Calculated properties

| crystal | symmetry | case | theory | calculated minimum direct band gap [eV] |
|---|---|---|---|---|
| C5H12N2S | P21/c | at p = 1 GPa | GW (G0W0 from PBEsol) | 6.406 |